{"compound": "F-43m BAs with [Te_As] = 1.1×10²¹ cm⁻³ (3.12% of As sites)", "system": "periodic dopants in the neutral charge state, lattice vectors of the r2SCAN-relaxed undoped host, spin-orbit effects omitted", "method": "HSE06 on r2SCAN geometries", "remark": "not checked against measurements", "ΔEC on doping, lowest sublevel of the split edge [eV]": -0.127, "lowest-sublevel spectral weight of the split conduction band minimum (CBM) [%]": 84, "shift with doping of the next-to-lowest level of the split conduction band minimum (CBM) [eV]": -0.035, "spectral weight (split conduction band edge, 2nd-lowest level) [%]": 15}
{"compound": "amorphous HfO2 with 6.7 OH per nm²", "system": "Cl atom (bonded to W, and to Hf of the surface) of intact adsorbed WCl6, coverage 0.84 per nm²", "method": "r2SCAN ΔSCF on r2SCAN+rVV10 geometries", "remark": "not checked against measurements; one small patch, and a learned potential made the glass; at best metastable, as a reacted form is lower; a bond of the surface opens", "Cl 2p3/2 XPS chemical shift referenced to the Cl atom bonded to W in the free WCl₆ molecule [eV]": -3.24, "Cl 2p3/2 BE shift, initial-state part (reference: Cl bonded to W in gas-phase WCl₆) [eV]": -2.29, "Cl 2p3/2 core-level shift minus its initial-state part, relative to Cl bonded to W in gas-phase WCl₆ [eV]": -0.95}
{"compound": "reaction Sc(Me-amd)Cp2* → Sc(cyclo[CCHCHCHCH])(Me-amd)(Cp)* + H* on Al/Sc-terminated Al3Sc(111) precovered with 6.9 H per nm²", "system": "2.03 nm² cell, Me-amd: N,N'-dimethylacetamidinate", "method": "RPBE//rev-vdW-DF2", "remark": "the surface itself rearranges; the search may have missed a lower arrangement of the layer; the reactant is unbound in this method, so this means little", "activation energy (Ea) relative to the adsorbed reactant state [eV]": 1.52}
{"compound": "gaseous ScCl3(thf)", "system": "name: trichloro(tetrahydrofuran)scandium", "method": "G0W0@ωB97X-D3(BJ)//ωB97X-D3(BJ)", "remark": "not checked against measurements", "binding energy of the occupied level numbered 1 from the HOMO, degenerate sets counted once [eV]": 10.9, "binding energy of the occupied level numbered 2 from the HOMO, degenerate sets counted once [eV]": 11.3, "binding energy of the occupied level numbered 3 from the HOMO, degenerate sets counted once [eV]": 11.5, "binding energy of the occupied level numbered 4 from the HOMO, degenerate sets counted once [eV]": 12.0, "binding energy of the occupied level numbered 5 from the HOMO, degenerate sets counted once [eV]": 12.0, "binding energy of the occupied level numbered 6 from the HOMO, degenerate sets counted once [eV]": 12.3}
{"compound": "decomposition of SiH₂F* into SiH₂* and F* over Ni/Si-terminated NiSi(010) (lattice constants ordered b < a < c)", "method": "RPBE//rev-vdW-DF2", "remark": "a bond is so stretched that an adsorbate may be little more than its pieces", "activation energy (Ea) relative to the adsorbed reactant state [eV]": 0.37}
{"compound": "bare AlN(10-10) surface", "system": "surface N atom (bonded to 3 Al, and to Al of the adsorbate; 0.1 Å above the adsorbate-free surface's top heavy atom) beside reacted AlMe2(OiPr) (split into C4H10AlO (on Al and N) and CH3 (on Al)), adsorbate coverage of 0.59 per nm²", "method": "PBEsol ΔSCF on r2SCAN+rVV10 geometries", "remark": "its lab check passed, but had no case like this; other products may be lower", "binding energy Eb of the nitrogen 1s level with respect to the vacuum level of the surface without adsorbates (calibrated to one measured line) [eV]": 401.76, "XPS chemical shift of N 1s from the substrate component [eV]": 0.41}
{"compound": "VN", "space_group": "Fm-3m", "system": "fully relaxed (111)[11-2] shear deformation", "method": "RPBE", "remark": "in r2SCAN the structure is unstable, or nearly so, even before it's strained", "true (Cauchy) shear stress when sheared by 1.4% [GPa]": 2.39, "true (Cauchy) shear stress when sheared by 3.5% [GPa]": 5.89, "true (Cauchy) shear stress when sheared by 7% [GPa]": 11.2, "true (Cauchy) shear stress when sheared by 10.5% [GPa]": 14.7, "true (Cauchy) shear stress when sheared by 14% [GPa]": 17.3, "true (Cauchy) shear stress when sheared by 17.5% [GPa]": 20.8}
{"compound": "substitutional Na on the Ti site in amorphous Ru₅₀Ti₅₀", "system": "arithmetic mean over sites", "method": "RPBE on r2SCAN geometries", "remark": "not checked against measurements; a learned potential made the glass; only 1 site gave a value", "E_sub with μ_Na and μ_Ti set to the bulk elements [eV]": 3.20}
{"compound": "c-Si", "system": "interstitial Na atom paired with substitutional Au, lowest-energy configuration for each charge state", "method": "HSE06 hybrid DFT", "remark": "the spin is unsure", "Ω_rel at q = 0 [Å3]": 16.0, "lower bound over defect orientations of the formation energy change per unit tensile biaxial strain in the (001) plane, defect charge 0 [meV/%]": -285, "biaxial strain coefficient of the defect formation energy ((001) plane, tensile positive), highest value over all orientations, charge state 0 [meV/%]": -42, "strain derivative of the defect formation energy for uniaxial stress along [110] (tensile strain positive), charge state 0, minimum over defect orientations [meV/%]": -140, "highest slope of formation energy vs. tensile strain among defect orientations, uniaxial stress along [110], charge 0 [meV/%]": -19}
{"compound": "bulk ScF₃ crystal", "space_group": "Pm-3m", "system": "etch reaction ScF3(s) + 3 Htfac(g) → Sc(tfac)3(g) + 3 HF(g) (tfac = trifluoroacetylacetonate)", "method": "ωB97M-V//r2SCAN+rVV10", "remark": "only r2SCAN+rVV10 has a lab check's verdict", "overall reaction energy per atom removed [eV]": 2.11}
{"compound": "Ti(CH3)Cp adsorbed on Si/Ti-terminated C54-TiSi2(131) (axes a < b < c)", "method": "rev-vdW-DF2", "shortest interfacial Ti–Si bond, adsorbate Ti to surface Si [Å]": 2.56, "shortest adsorbate-surface Ti-Ti bond length [Å]": 2.92, "shortest interfacial C–Ti bond, adsorbate C to surface Ti [Å]": 2.22, "shortest interfacial H–Ti bond, adsorbate H to surface Ti [Å]": 2.06, "longest titanium-carbon bond length in the adsorbate [Å]": 2.39, "d_max(C-C) within the adsorbate [Å]": 1.44}
{"compound": "hexagonal La2O3", "space_group": "P-3m1", "system": "C on La's site, net spin 1 μB at charge -2 and 2 μB at charge -3, in a metastable form at charge -2", "method": "HISS", "remark": "one charge is never the lowest (negative U); the same atoms are lower as another defect; this method missed its lab check", "triple acceptor level (-2/-3) above Ev [eV]": 4.05, "triple acceptor level (-2/-3) below Ec [eV]": 1.84}
{"compound": "β-Ga2O3", "space_group": "C2/m", "system": "Ca on Ga's site next to a vacancy of O, on the O site with 3 Ga neighbours at a mean 1.91 Å and the Ga site with 6 O neighbours at a mean 2.00 Å, net spin 0 μB at charge +1 and 1 μB at charge 0", "method": "HISS", "remark": "one charge is never the lowest (negative U); the host also self-traps holes; such values missed their lab check", "Eem for hole capture at q = 0 (vertical, if radiative) [eV]": 1.99}
{"compound": "Mo₃Al", "space_group": "Pm-3n", "system": "Ag diffusion by exchange with a vacancy, at a Mo lattice site with a paired Mo vacancy, rich limits bounded by the pure elements or by spontaneously forming vacancies, no competing compounds included", "method": "r2SCAN meta-GGA", "remark": "this method missed its lab check; an upper bound; diffusion in real samples may be far faster", "Q with thermal equilibrium vacancies (Mo-rich limit) [eV]": 5.73, "Q with thermal equilibrium vacancies (Al-rich limit) [eV]": 5.38}
{"compound": "amorphous In-Ga-Zn oxide (In:Ga:Zn = 2:1:3)", "system": "O atom (bonded to 1 In, 1 Ga and 1 Zn at 1.81 to 2.09 Å), defect-free, quenched sample 5", "method": "r2SCAN meta-GGA", "remark": "such values missed their lab check; a learned potential made the glass", "¹⁷O C_Q [MHz]": 4.25, "electric-field-gradient (EFG) asymmetry η": 0.73}
{"compound": "CuCl₂(001)", "system": "reaction Cu* + 2 Cl* + 2 NH3(g) → Cu vacancy + Cu(NH2)2(g) + 2 HCl(g) at a top Cu atom (originally bonded to 4 Cl), simulation cell with a 1.67 nm² cross-section parallel to the surface", "method": "HSE06-D3(BJ)//r2SCAN+rVV10", "remark": "r2SCAN+rVV10 missed its lab check on which materials etch; a lower magnetic state may exist; its electronic state is in doubt", "overall reaction energy per atom removed [eV]": 5.32}
{"compound": "clean m-ZrO₂(-111)", "system": "I atom (in I3Ti; bonded to Ti, and to 2 Zr of the surface) of reacted TiI4 (split into I3Ti (on O and Zr) and I (on Zr)), adsorbate coverage of 0.75 per nm²", "method": "PBEsol ΔSCF on r2SCAN+rVV10 geometries", "remark": "its lab check passed, but had no case like this; other products may be lower", "binding energy Eb of the iodine 3d5/2 level with respect to the vacuum level of the surface without adsorbates (calibrated to one measured line) [eV]": 624.60}
{"compound": "InGaZnO4", "space_group": "P2/m", "system": "Al on Ga's site next to a vacancy of Zn, with its cations ordered, net spin 0 μB at charge 0 and 1 μB at charge -1, in a metastable form at charge 0", "method": "HISS", "remark": "one charge is never the lowest (negative U); may be a broken-symmetry spin state; such barriers missed their lab check, and real ones can be far lower", "Eb (Marcus), electron capture, q = 0 [eV]": 0.33, "Marcus barrier height for hole trapping at the defect with charge -1 [eV]": 0.00}
{"compound": "the gas-phase ligand exchange Hf(CH3)2Cl2 + Al(CH3)3 → Hf(CH3)3Cl + Al(CH3)2Cl", "method": "CCSD(T)//ωB97X-D3(BJ)", "remark": "not checked against measurements", "ΔH_rxn at 298 K [kJ mol⁻¹]": 35.7}
{"compound": "amorphous SiO₂ film surface carrying 4.1 fluorine atoms per nm²", "system": "etch step (*O)2SiF2 + CF3(g) → (*O)SiF2• + *OCF3 (CF3• breaking the Si-O back bond, from the O side; once the site has reacted with 1 HF), initial Si site coordination: 2 F at 1.56/1.57 Å + 2 O at 1.60/1.60 Å, A_cell = 1.45 nm²", "method": "transition-state theory on rev-vdW-DF2//r2SCAN+rVV10", "remark": "r2SCAN+rVV10 missed its lab check on barriers; one patch of a glass that a learned potential made; one site of one small amorphous model; semilocal DFT tends to lower or remove radicals' barriers; the surface is metastable, as it has a lower form", "log10 of the surface reaction rate constant in s⁻¹ at 25 °C, from the adsorbed state": -42.5, "log10 of the surface reaction rate constant in s⁻¹ at 250 °C, from the adsorbed state": -19.2}
{"compound": "first transition state for Si–O bond cleavage in Si(OH)₃-OSi(OH)₃ (SiO₂ cluster model) by HF in water", "system": "no further explicit waters, etchant at 1 mol/L, associative path; at this point: Si-F forms and H transfer", "method": "B3LYP-D4/C-PCM", "r(Si–O_leaving) [Å]": 1.609, "abs(ν_imag) [1/cm]": 258, "Si···F distance for the bond being formed [Å]": 2.276, "angle between the forming bond and the leaving-group bond [°]": 86}
{"compound": "heavily doped BAs (F-43m) with 1.56% substitution of As by Te ([Te] = 5.7×10²⁰ cm⁻³)", "system": "periodic dopants in the neutral charge state, lattice vectors of the r2SCAN-relaxed undoped host, spin-orbit effects omitted", "method": "TASK on r2SCAN geometries", "remark": "the same calculation in HSE06 missed its lab check", "calculated energy gap change due to doping, between the band edges of host character [eV]": -0.036}
{"compound": "gaseous MnBr(CO)", "system": "name: bromo(carbonyl)manganese", "method": "G0W0@ωB97X-D3(BJ)//ωB97X-D3(BJ)", "remark": "not checked against measurements", "binding energy of the occupied level numbered 13 from the HOMO, degenerate sets counted once [eV]": 16.0, "binding energy of the occupied level numbered 14 from the HOMO, degenerate sets counted once [eV]": 16.0, "binding energy of the occupied level numbered 15 from the HOMO, degenerate sets counted once [eV]": 16.2, "binding energy of the occupied level numbered 16 from the HOMO, degenerate sets counted once [eV]": 19.3, "binding energy of the occupied level numbered 17 from the HOMO, degenerate sets counted once [eV]": 22.9, "binding energy of the occupied level numbered 18 from the HOMO, degenerate sets counted once [eV]": 34.9}
{"compound": "zinc-blende Si₀.₅Ge₀.₅", "system": "Si vacancy defect paired with Sn replacing Ge, an ordered alloy, charge +1, spin 1/2, about Cs symmetry, nucleus: Ge with 3 Si at 2.40 to 2.44 Å, 3.86 Å from the atom with the most spin, mean of 2 alike", "method": "r2SCAN on HSE06 geometries", "remark": "sensitive to the k-mesh; rough, as it's sensitive to the k-mesh; the isotropic part lacks core polarization", "a_iso(⁷³Ge) [MHz]": -20.3, "anisotropic ⁷³Ge hyperfine coupling constant b (A∥ = a + 2b) [MHz]": -3.64}